{"formula": "diamond cubic Si", "sg": "Fd-3m", "case": "interstitial Os, charge +1, spin 1/2, about D2d symmetry, nucleus: Si with 4 Si at 2.35 Å, 5.95 Å from the atom with the most spin, mean of 4 alike", "xc": "PBEsol on HSE06 geometries", "remark": "sensitive to the k-mesh; the isotropic part lacks core polarization", "isotropic ²⁹Si hyperfine coupling a [MHz]": -8.29, "axial ²⁹Si hyperfine coupling b (A∥ = a + 2b) [MHz]": -0.86}